ωB97M-V//ωB97X-D3(BJ) run on gas-phase reaction ZrI4⁻ → ZrI3⁻ + I (remark: not checked against measurements; a ground state's spin is unsure) finished: dissociation energy (T = 0 K) = 3.60 eV
ωB97M-V//ωB97X-D3(BJ) run on the gas-phase dissociation MoO2⁻ → MoO⁻ + O (remark: not checked against measurements; a ground state's spin is unsure) finished: dissociation energy (T = 0 K) = 7.16 eV
ωB97M-V//ωB97X-D3(BJ) run on gas-phase dissociation AlMe2(OAc)⁺ → AlMe(OAc) + CH3⁺ (remark: not checked against measurements) finished: dissociation energy (T = 0 K) = 4.71 eV
ωB97M-V//ωB97X-D3(BJ) run on reaction InCl2(AsH3)⁺(g) → InCl2⁺(g) + AsH3(g) (remark: not checked against measurements) finished: dissociation energy (T = 0 K) = 1.42 eV
ωB97M-V//ωB97X-D3(BJ) run on gas-phase dissociation SiCl2(thf)⁺ → SiCl2⁺ + THF, thf: tetrahydrofuran (remark: not checked against measurements) finished: dissociation energy (T = 0 K) = 2.93 eV
ωB97M-V//ωB97X-D3(BJ) run on the gas-phase dissociation TiF2Cl2⁻ → TiF2Cl⁻ + Cl (remark: not checked against measurements; a ground state's spin is unsure) finished: dissociation energy (T = 0 K) = 4.98 eV
ωB97M-V//ωB97X-D3(BJ) run on gas-phase dissociation MeNH2⁺ → CH3⁺ + NH2, parent molecule: methylamine (remark: not checked against measurements) finished: dissociation energy (T = 0 K) = 4.40 eV
ωB97M-V//ωB97X-D3(BJ) run on gas-phase dissociation nOctSH⁺ → CH3CH2CH2CH2CH2CH2CH2 + CH2SH⁺, parent molecule: 1-octanethiol (remark: not checked against measurements) finished: dissociation energy (T = 0 K) = 2.36 eV
ωB97M-V//ωB97X-D3(BJ) run on breakup of the free negative ion Au(N2)⁻ into N2 and a singly charged gold anion (remark: not checked against measurements; unsure, as CCSD(T) disagrees) finished: dissociation energy (T = 0 K) = 0.05 eV
ωB97M-V//ωB97X-D3(BJ) run on unimolecular decomposition ZrF4(CO)⁻ → CO + ZrF4⁻ in vacuum (remark: not checked against measurements) finished: dissociation energy (T = 0 K) = 0.79 eV
ωB97M-V//ωB97X-D3(BJ) run on gas-phase reaction CoO(OH)⁻ → Co(OH)⁻ + O (remark: not checked against measurements; unsure, as CCSD(T) disagrees) finished: dissociation energy (T = 0 K) = 5.51 eV
ωB97M-V//ωB97X-D3(BJ) run on gas-phase dissociation Mg(iPr)Cl⁺ → Mg(iPr)⁺ + Cl (remark: not checked against measurements) finished: dissociation energy (T = 0 K) = 3.12 eV
ωB97M-V//ωB97X-D3(BJ) run on gas-phase dissociation Ru(allyl)I(CO)3⁺ → Ru(allyl)(CO)3 + I⁺ (remark: not checked against measurements; includes a large, rough spin-orbit shift) finished: dissociation energy (T = 0 K) = 4.78 eV
ωB97M-V//ωB97X-D3(BJ) run on gas-phase dissociation SeCl(NHMe)⁻ (in loosely held pieces) → SeCl⁻ + NHMe (remark: not checked against measurements) finished: dissociation energy (T = 0 K) = 1.90 eV
ωB97M-V//ωB97X-D3(BJ) run on gas-phase dissociation GaH2Ph⁺ → GaHPh⁺ + H (remark: not checked against measurements) finished: dissociation energy (T = 0 K) = 0.80 eV
ωB97M-V//ωB97X-D3(BJ) run on gas-phase dissociation SiMeBr2⁻ → SiMeBr⁻ + Br (remark: not checked against measurements) finished: dissociation energy (T = 0 K) = 4.09 eV
ωB97M-V//ωB97X-D3(BJ) run on SiCl2Br⁺ → Br⁺ + SiCl2 in the gas phase (remark: not checked against measurements) finished: dissociation energy (T = 0 K) = 5.97 eV
ωB97M-V//ωB97X-D3(BJ) run on the gas-phase dissociation SiHBr⁻ → SiH⁻ + Br (remark: not checked against measurements) finished: dissociation energy (T = 0 K) = 3.82 eV
ωB97M-V//ωB97X-D3(BJ) run on splitting of SnCl(OH)⁺ in vacuum into neutral SnCl and the OH cation (remark: not checked against measurements) finished: dissociation energy (T = 0 K) = 7.18 eV
ωB97M-V//ωB97X-D3(BJ) run on BH2(AsH3)⁺ + H dissociation pathway of isolated BH3(AsH3)⁺ (remark: not checked against measurements) finished: dissociation energy (T = 0 K) = 1.02 eV
ωB97M-V//ωB97X-D3(BJ) run on gas-phase dissociation nPrSH⁻ (in loosely held pieces) → C2H5⁻ + CH2SH, parent molecule: 1-propanethiol (remark: not checked against measurements; the ion is at best metastable) finished: dissociation energy (T = 0 K) = 3.06 eV
ωB97M-V//ωB97X-D3(BJ) run on gas-phase dissociation Sn(CH2Ph)Cl3⁻ → SnCl3 + CH2Ph⁻ (remark: not checked against measurements) finished: dissociation energy (T = 0 K) = 3.46 eV
ωB97M-V//ωB97X-D3(BJ) run on the gas-phase dissociation Sn(CH2Ph)Cl3⁻ → SnCl3⁻ + CH2Ph (remark: not checked against measurements) finished: dissociation energy (T = 0 K) = 0.24 eV
ωB97M-V//ωB97X-D3(BJ) run on gas-phase dissociation PMe2(SMe)⁻ → PMe(SMe) + CH3⁻ (remark: not checked against measurements; the ion is at best metastable) finished: dissociation energy (T = 0 K) = 2.34 eV
ωB97M-V//ωB97X-D3(BJ) run on gas-phase dissociation Htriaz⁻ → (CH3)2CHNHNNC(CH3)2⁻ + H, parent molecule: 1,3-diisopropyltriazene (remark: not checked against measurements; more diffuse functions might bind the anion more; the ion is at best metastable) finished: dissociation energy (T = 0 K) = 2.08 eV
ωB97M-V//ωB97X-D3(BJ) run on gas-phase dissociation Ta(SiMe3)F4⁺ (rearranged) → Ta(SiMe3)F3 + F⁺ (remark: not checked against measurements) finished: dissociation energy (T = 0 K) = 16.02 eV
ωB97M-V//ωB97X-D3(BJ) run on gas-phase dissociation BF3(OMe2)⁻ (in loosely held pieces) → BF3⁻ + Me2O (remark: not checked against measurements) finished: dissociation energy (T = 0 K) = 2.09 eV
ωB97M-V//ωB97X-D3(BJ) run on gas-phase dissociation BH(OMe)⁻ → B(OMe) + H⁻ (remark: not checked against measurements) finished: dissociation energy (T = 0 K) = 1.62 eV
ωB97M-V//ωB97X-D3(BJ) run on rearranged CrO2Br2⁺ → CrO2Br⁺ + Br (gas phase) (remark: not checked against measurements; unsure, as CCSD(T) disagrees; the double hybrid and the other functionals disagree; a ground state's spin is unsure) finished: dissociation energy (T = 0 K) = 2.06 eV
ωB97M-V//ωB97X-D3(BJ) run on splitting of TaF2(OH)⁺ in vacuum into neutral TaF2 and the OH cation (remark: not checked against measurements; a ground state's spin is unsure) finished: dissociation energy (T = 0 K) = 11.09 eV
ωB97M-V//ωB97X-D3(BJ) run on CH⁺ + O dissociation pathway of isolated HCO⁺ (remark: not checked against measurements) finished: dissociation energy (T = 0 K) = 10.76 eV
ωB97M-V//ωB97X-D3(BJ) run on SnH2F2⁺ → F⁺ + SnH2F in the gas phase (remark: not checked against measurements) finished: dissociation energy (T = 0 K) = 10.71 eV